Q: What does r²SCAN give for ZnSeO3 (space group Pnma)?
A: The hole self-trapping energy is 0.48 eV and the depth of the self-trapped hole's level is 1.38 eV.

Task: estimate the r²SCAN result for RaGe4O9 (space group Pna21).
Answer: hole self-trapping energy 1.01 eV and depth of the self-trapped hole's level 2.62 eV

Q: What does r²SCAN give for Ba2HfTiO6 (space group Fm-3m)?
A: The hole self-trapping energy is 0.27 eV and the depth of the self-trapped hole's level is 1.05 eV.

Q: What does r2SCAN+rVV10 give for K2GeSe3 (space group P21/c)?
A: The hole self-trapping energy is 0.28 eV and the depth of the self-trapped hole's level is 1.10 eV.

Task: estimate the r²SCAN result for Th2Pa2O9 (space group P-3m1).
Answer: hole self-trapping energy 0.57 eV and depth of the self-trapped hole's level 1.45 eV

Q: What does r²SCAN give for BaSi(BO3)2 (space group R-3c)?
A: The hole self-trapping energy is 0.77 eV and the depth of the self-trapped hole's level is 2.08 eV.

Task: estimate the r²SCAN result for Zn4SeS3 (space group R3m) (remark: no self-trapped carrier was found).
Answer: hole self-trapping energy 0.00 eV

Q: What does r2SCAN+rVV10 give for Y2NF3 (space group I-42d)?
A: The hole self-trapping energy is 0.54 eV and the depth of the self-trapped hole's level is 1.65 eV.

Q: What does r²SCAN give for Ca2BiTaO6 (space group R3)?
A: The hole self-trapping energy is 0.39 eV and the depth of the self-trapped hole's level is 1.26 eV.

Task: estimate the r²SCAN result for Rb9Mg3H14F (space group I4/mcm).
Answer: hole self-trapping energy 0.66 eV and depth of the self-trapped hole's level 3.25 eV

Q: What does r²SCAN give for BeAs2O6 (space group C2)?
A: The hole self-trapping energy is 0.78 eV, the depth of the self-trapped hole's level is 2.10 eV and the depth of the level of a hole self-trapped on O is 2.10 eV.

Task: estimate the r²SCAN result for K4Zn2OS3 (space group Cm).
Answer: hole self-trapping energy 0.48 eV and depth of the self-trapped hole's level 1.48 eV

Task: estimate the r2SCAN+rVV10 result for Cs2Ge2Se5 (space group P-43m).
Answer: hole self-trapping energy 0.27 eV and depth of the self-trapped hole's level 0.63 eV

Task: estimate the r2SCAN+rVV10 result for trigonal HfMo2O8 (space group P-3m1).
Answer: hole self-trapping energy 0.73 eV and depth of the self-trapped hole's level 1.77 eV

Q: What does r2SCAN+rVV10 give for NaCaHO (space group Pm)?
A: The hole self-trapping energy is 0.83 eV and the depth of the self-trapped hole's level is 1.86 eV.

Q: What does r²SCAN give for eulytine (Bi4Si3O12)?
A: The hole self-trapping energy is 0.26 eV and the depth of the self-trapped hole's level is 0.82 eV.

Q: What does r²SCAN give for Ba3SiO5 (space group I4/mcm)?
A: The hole self-trapping energy is 0.51 eV and the depth of the self-trapped hole's level is 1.25 eV.

Task: estimate the r²SCAN result for SrCaBiTaO6 (space group R3).
Answer: hole self-trapping energy 0.90 eV and depth of the self-trapped hole's level 1.89 eV

Q: What does r2SCAN+rVV10 give for Zn2(NH2)F3 (space group Amm2)?
A: The hole self-trapping energy is 0.74 eV and the depth of the self-trapped hole's level is 1.85 eV.

Q: What does r²SCAN give for SiC (space group P63) (remark: no self-trapped carrier was found)?
A: The hole self-trapping energy is 0.00 eV.

Q: What does r²SCAN give for tetragonal Zn2TiO4?
A: The hole self-trapping energy is 0.48 eV and the depth of the self-trapped hole's level is 1.30 eV.

Q: What does r²SCAN give for SrO (space group R-3m)?
A: The hole self-trapping energy is 0.40 eV and the depth of the self-trapped hole's level is 1.32 eV.

Q: What does r²SCAN give for Sr2HfSiO6 (space group Fm-3m)?
A: The hole self-trapping energy is 0.25 eV and the depth of the self-trapped hole's level is 1.16 eV.

Q: What does r²SCAN give for LaBiAl2O6 (space group Cmc21)?
A: The hole self-trapping energy is 0.40 eV and the depth of the self-trapped hole's level is 1.13 eV.

Q: What does r²SCAN give for TlBaSnTaO6 (space group F-43m)?
A: The hole self-trapping energy is 0.30 eV and the depth of the self-trapped hole's level is 1.14 eV.

Q: What does r²SCAN give for sodalite-type Ca4Al6O13?
A: The hole self-trapping energy is 1.03 eV and the depth of the self-trapped hole's level is 2.13 eV.

Task: estimate the r²SCAN result for Zn2NCl (space group Pna21).
Answer: hole self-trapping energy 0.52 eV and depth of the self-trapped hole's level 1.15 eV

Q: What does r²SCAN give for ZnBe8(SeO5)(SeO4)8 (space group P1)?
A: The hole self-trapping energy is 1.41 eV and the depth of the self-trapped hole's level is 2.89 eV.

Task: estimate the r²SCAN result for Mg3Mo2O9 (space group Pnma).
Answer: hole self-trapping energy 1.07 eV and depth of the self-trapped hole's level 2.22 eV

Task: estimate the r²SCAN result for SrGeO3 (space group Pm-3m).
Answer: hole self-trapping energy 0.19 eV and depth of the self-trapped hole's level 1.05 eV

Task: estimate the r2SCAN+rVV10 result for ScAsO3 (space group R-3).
Answer: hole self-trapping energy 0.44 eV and depth of the self-trapped hole's level 1.59 eV

Q: What does r²SCAN give for BaLa2O4 (space group Fd-3m)?
A: The hole self-trapping energy is 0.47 eV and the depth of the self-trapped hole's level is 1.25 eV.